{"formula": "intermetallic TiAu₄", "sg": "I4/m", "case": "substitutional vanadium impurity at the titanium site, 16.7% V substitution", "xc": "DFT (PBEsol)", "lattice parameter a [angstrom]": 6.481, "cell parameter along the c axis [angstrom]": 3.977, "mean distance between the dopant and its 12 nearest neighbours [angstrom]": 2.856, "volumetric strain based on volume per atom [%]": -0.122}